Simulation summary

Compound, Symmetry, lab value, Theory, Result
MnSrF6, "R-3m, No. 166", "density 4.43 g/cm³ (BaGeF6 type, powder, X-ray density)", r2SCAN+U, energy above hull 0.0 meV/atom; density 4.30 g/cm³
MoV8Ta3, "P3m1, No. 156", -, r2SCAN, interband ε2 (3 eV) 20; interband ε2 (5 eV) 16
Li2CuP2O7, C2/c, -, r2SCAN+U, mean Bader charge (Li) 0.91 e; mean Bader charge (Cu) 1.30 e; mean Bader charge (P) 3.88 e; mean Bader charge (O) -1.55 e
W2NaO2Br6, "Imm2, No. 44", -, r2SCAN+U+rVV10, "sizes of spin moments (with spin-orbit coupling, W) 0.65 μB; sizes of spin moments (with spin-orbit coupling, O) 0.14 μB"
Ce2Tl3NaS6, "C2/m, No. 12", -, r2SCAN+rVV10 shifted to the HSE06 gap, theoretical onset above band gap 0.34 eV; onset of direct absorption at 10 per μm 2.26 eV; direct absorption at 589 nm 5.1 per μm; efficiency of an ideal solar cell 0.5 μm thick by direct absorption 21.5 %
Am2PN4, "Pnma, No. 62", -, r2SCAN, theoretical band gap with spin-orbit coupling 0.00 eV
C10H11NO2, "P21, No. 4", -, r2SCAN+rVV10 shifted to the HSE06 gap, refractive index at 589 nm (at 16° from a) 1.62; refractive index at 589 nm (at 34° from c) 1.77; refractive index at 589 nm (along b) 1.81
Ti2FeBa4O10, "Cmce, No. 64", -, r2SCAN+U, hole mass (along a) 6.2 m_e; hole mass (along c) 18 m_e
ZnMoO4·H2O, C2/c, -, r2SCAN, mean Bader basin volume (Zn) 8.9 Å³; mean Bader basin volume (Mo) 11.0 Å³; mean Bader basin volume (O) 16.7 Å³; mean Bader basin volume (H) 2.0 Å³
In3AuMg12, "P4/mmm, No. 123", -, r2SCAN, states at the Fermi level per eV per atom of its element (Au 5d) 0.045; states at the Fermi level per eV per atom of its element (In 5s) 0.049; states at the Fermi level per eV per atom of its element (In 5p) 0.64
GaHfPd2, "Pmmn, No. 59", -, r2SCAN, plasma frequency 3.48 eV; rms Fermi velocity 3.56 ×10⁵ m/s; resistivity times mean free path 16.0 ×10⁻¹⁶ Ω m²; lowest plasma frequency 3.25 eV; highest plasma frequency 3.63 eV; resistivity times mean free path along best axis 14.4 ×10⁻¹⁶ Ω m²
La2Os2Cl, P63/mmc, -, r2SCAN+rVV10, resistivity times mean free path along worst axis 146 ×10⁻¹⁶ Ω m²
Zn8LaCa3, "R3m, No. 160", -, r2SCAN, plasma frequency 4.14 eV; rms Fermi velocity 5.21 ×10⁵ m/s; resistivity times mean free path 15.8 ×10⁻¹⁶ Ω m²; lowest plasma frequency 3.79 eV; highest plasma frequency 4.30 eV; resistivity times mean free path along best axis 14.5 ×10⁻¹⁶ Ω m²
Ir2NiSr3O9, "P-3m1, No. 164", -, r2SCAN+U, mean Bader basin volume (Sr) 15.9 Å³; mean Bader basin volume (Ni) 8.0 Å³; mean Bader basin volume (Ir) 10.7 Å³; mean Bader basin volume (O) 11.9 Å³
VCl5, "P-1, No. 2", -, r2SCAN+rVV10, distance to the next valence band 0.00 eV
TlPdTe, C2/m, -, r2SCAN+rVV10, mean Bader basin volume (Tl) 28.2 Å³; mean Bader basin volume (Pd) 19.7 Å³; mean Bader basin volume (Te) 32.4 Å³